First-principles data

* Fr2NiCl6 [Fm-3m]: DFT-HSE06 cell length a 10.57 Å, crystal density 4.034 g cm⁻³, ⟨dNN⟩ 2.564 Å, minimum interatomic distance 2.222 Å
* Hf2Si (dihafnium silicide) [I4/mcm], Na_Hf center, 1 out of 16: DFT-r2SCAN cell length a 6.566 Å, lattice parameter c 5.188 Å, mean dopant-site bond length (CN = 15) 3.203 Å, relative change in mean atomic volume 0.961 %